## Mg2 Pb3 S5 (space group No. 166), uniaxial strain ∥ [1-100]: -1%
DFT-HSE06 results
computed band gap: 0.63 eV